InGa3N2As2 (Cmm2) / MS1 / density of states N(E) averaged over approximately EF ± 0.4 eV 0.118 states/eV per atom
IrB (Cmcm), Co substituting for Ir, 1 in 16 / PBEsol / density of states N(E) averaged over approximately EF ± 0.4 eV 0.148 states/eV per atom
Ir2AgZn9 (P4/mmm), cadmium on the zinc site (site 1 of 4), 1-in-36 replacement / r2SCAN / density of states N(E) averaged over approximately EF ± 0.4 eV 0.276 states/eV per atom
Hf3Zr3ZnBi2 (P31m) / r2SCAN / density of states N(E) averaged over approximately EF ± 0.4 eV 0.542 states/eV per atom
AgCu8In3 (P3m1), neutral indium monovacancy (next to 12 Cu and 4 In), calculated in a cell of 36 atoms / PBEsol / density of states N(E) averaged over approximately EF ± 0.4 eV 0.352 states/eV per atom
La2IrGe3 (P6/mmm), Ru substituting for Ir, 1 in 4 / HSE06 / density of states N(E) averaged over approximately EF ± 0.4 eV 0.362 states/eV per atom
Nb2B3 (Cmcm), zirconium on the niobium site (7-fold site), 25% Zr doping / r2SCAN+SOC / density of states N(E) averaged over approximately EF ± 0.4 eV 0.257 states/eV per atom
Au9AgIn2 (P4/mmm), neutral Au vacancy (site 4 of 4), 24-atom cell / LDA / density of states N(E) averaged over approximately EF ± 0.4 eV 0.319 states/eV per atom